DFT results

| formula | space group | theory | mean Tl Bader volume [Å3] | mean Gd Bader volume [Å3] | mean Br Bader volume [Å3] |
|---|---|---|---|---|---|
| Tl3GdBr6 | #14 | r2SCAN+rVV10 | 31.9 | 17.0 | 39.0 |